{"compound": "near-interface O vacancy with 2 N substituting for 2 adjacent O in model 2 of a-SiO2 on a-InGaZnO4", "system": "3.2 Å deep in a-InGaZnO4, measured from interface 1", "method": "HISS", "remark": "one site in one model; shallow levels aren't counted; involves a charge at which two N have bonded as N2 or its anion; the defect moves or rebonds away from this site; a nearby site is lower; a lower state of another sort isn't counted; includes a wider rearrangement of the stack", "energetically favored charge state with the Fermi level at the top of the valence band of amorphous InGaZnO4 [e]": 6}